LaPt₂In₂ in P2₁/m; r²SCAN; number of electrons in occupied 5d states per La atom 2.1; occupied La 5d band centre relative to E_F -2.93 eV; number of electrons in occupied 4f states per La atom 0.2; occupied La 4f band centre relative to E_F -2.15 eV; number of electrons in occupied 5d states per Pt atom 9.0; occupied Pt 5d band centre relative to E_F -3.24 eV
Pd₅InAs in P4/mmm; r²SCAN; number of electrons in occupied 4s states per As atom 1.6; occupied As 4s band centre relative to E_F -12.47 eV; number of electrons in occupied 4p states per As atom 3.5; occupied As 4p band centre relative to E_F -4.95 eV
LaYSc₃ in C2/m; r²SCAN; number of electrons in occupied 5d states per La atom 2.9; occupied La 5d band centre relative to E_F -1.09 eV; number of electrons in occupied 4f states per La atom 0.1; occupied La 4f band centre relative to E_F -0.50 eV; number of electrons in occupied 4d states per Y atom 2.2; occupied Y 4d band centre relative to E_F -0.97 eV
Ba2YAg5S6 in C2/m; r²SCAN; number of electrons in occupied 4d states per Ag atom 9.8; centre of gravity of the occupied Ag 4d states with respect to the top of the valence band -3.61 eV; number of electrons in occupied 5p states per Ba atom 6.0; centre of gravity of the occupied Ba 5p states with respect to the top of the valence band -12.70 eV; number of electrons in occupied 4d states per Y atom 1.8; number of electrons in occupied 3p states per S atom 5.1
TiSbS2 in R-3m; r²SCAN; number of electrons in occupied 3p states per S atom 4.6; occupied S 3p band centre relative to E_F -4.11 eV
KLi₂Ga₂Ge₂ in R3̄m; r²SCAN; number of electrons in occupied 3p states per K atom 6.0; occupied K 3p band centre relative to E_F -14.92 eV; number of electrons in occupied 4s states per Ga atom 1.1; occupied Ga 4s band centre relative to E_F -6.98 eV; number of electrons in occupied 4p states per Ga atom 2.4; occupied Ga 4p band centre relative to E_F -3.59 eV
SrMnAsO₆ in P312; r2SCAN+U; number of electrons in occupied 2p states per O atom 4.9; occupied O 2p band centre relative to E_F -2.45 eV
CaAuBi in R3m; r2SCAN+rVV10; number of electrons in occupied 5d states per Au atom 9.7; occupied Au 5d band centre relative to E_F -5.01 eV; number of electrons in occupied 6s states per Bi atom 1.8; occupied Bi 6s band centre relative to E_F -11.34 eV; number of electrons in occupied 6p states per Bi atom 4.2; occupied Bi 6p band centre relative to E_F -2.81 eV
Sr₂RhCu₃Ga₄ in P4̄m2; r²SCAN; number of electrons in occupied 4d states per Rh atom 8.5; occupied Rh 4d band centre relative to E_F -2.44 eV; number of electrons in occupied 3d states per Cu atom 9.7; occupied Cu 3d band centre relative to E_F -3.23 eV; number of electrons in occupied 4s states per Ga atom 1.4; occupied Ga 4s band centre relative to E_F -6.28 eV
VMn₄Al₃ in P4/mmm; r²SCAN; number of electrons in occupied 3d states per V atom 3.9; occupied V 3d band centre relative to E_F -2.09 eV; number of electrons in occupied 3d states per Mn atom 5.8; occupied Mn 3d band centre relative to E_F -2.90 eV; number of electrons in occupied 3p states per Al atom 2.6; occupied Al 3p band centre relative to E_F -3.85 eV
HfRhGa₂ in Cmcm; r²SCAN; number of electrons in occupied 4p states per Ga atom 2.3; occupied Ga 4p band centre relative to E_F -3.46 eV
Sr₃Rh₃P in C2/m; r²SCAN; number of electrons in occupied 4d states per Rh atom 8.7; occupied Rh 4d band centre relative to E_F -2.13 eV; number of electrons in occupied 3p states per P atom 3.8; occupied P 3p band centre relative to E_F -4.30 eV
Ti₆Rh₅Pt in Immm; r²SCAN; number of electrons in occupied 3d states per Ti atom 2.8; occupied Ti 3d band centre relative to E_F -2.39 eV; number of electrons in occupied 4d states per Rh atom 8.3; occupied Rh 4d band centre relative to E_F -3.29 eV; number of electrons in occupied 5d states per Pt atom 8.9; occupied Pt 5d band centre relative to E_F -4.40 eV
Zr6AgTe2 in P-62m; r²SCAN; number of electrons in occupied 4d states per Zr atom 3.2; occupied Zr 4d band centre relative to E_F -1.75 eV; number of electrons in occupied 4d states per Ag atom 9.6; occupied Ag 4d band centre relative to E_F -5.86 eV; number of electrons in occupied 5s states per Te atom 1.6; occupied Te 5s band centre relative to E_F -13.16 eV
NdZnAsO in P4/nmm; r²SCAN; number of electrons in occupied 5d states per Nd atom 1.4; centre of gravity of the occupied Nd 5d states with respect to the top of the valence band -4.16 eV; number of electrons in occupied 3d states per Zn atom 10; centre of gravity of the occupied Zn 3d states with respect to the top of the valence band -7.42 eV; number of electrons in occupied 4s states per As atom 1.7; centre of gravity of the occupied As 4s states with respect to the top of the valence band -10.76 eV
CaLaPt in Amm2; r²SCAN; number of electrons in occupied 5d states per La atom 2.4; occupied La 5d band centre relative to E_F -2.31 eV; number of electrons in occupied 4f states per La atom 0.2; occupied La 4f band centre relative to E_F -2.48 eV; number of electrons in occupied 5d states per Pt atom 9.0; occupied Pt 5d band centre relative to E_F -3.55 eV